{"compound": "Sr3Ga2As4", "space_group": "C2/c, #15", "system": "mobile holes (h⁺)", "method": "HSE06+SOC", "maximum PF/τ at room temperature [×10¹⁰ W/(m K² s)]": 2.6, "maximum PF/τ at 600 K [×10¹⁰ W/(m K² s)]": 7.0, "maximum PF/τ at 900 K [×10¹⁰ W/(m K² s)]": 13}
{"compound": "HoOF", "space_group": "R-3m", "method": "r2SCAN meta-GGA", "dimensionless Fröhlich coupling strength for electrons": 4.65, "polaron binding energy E_pol (electron) [meV]": 307, "hole polaron coupling constant (Froehlich alpha)": 6.70, "average LO phonon energy [meV]": 62}
{"compound": "Tl2Hg2PdCl8", "space_group": "C2/m, #12", "method": "r2SCAN+rVV10", "ΔEf [eV per atom]": -0.96}
{"compound": "PrAuGe", "space_group": "P63mc", "system": "holes", "method": "r2SCAN+SOC", "remark": "The undoped crystal's own electrons and holes change the coefficient by 10 μV/K or more up to 10²¹ per cm³ at 300 K, up to 10²¹ at 600 K and up to 10²¹ at 900 K, and the second set's often at heavier doping and lower temperature too. Those values, of which some even have their sign reversed, hang on the overlap, and on giving electrons and holes the same relaxation time. r2SCAN can close a real gap. In the DFT code and without spin-orbit coupling, HSE06 gives these bands no gap", "thermopower at 900 K for a doping level of 1e+18 cm⁻³ [uV/K]": -14, "thermopower at 900 K for a doping level of 1e+19 cm⁻³ [uV/K]": -14, "thermopower at 900 K for a doping level of 1e+20 cm⁻³ [uV/K]": -13, "thermopower at 900 K for a doping level of 1e+21 cm⁻³ [uV/K]": 2}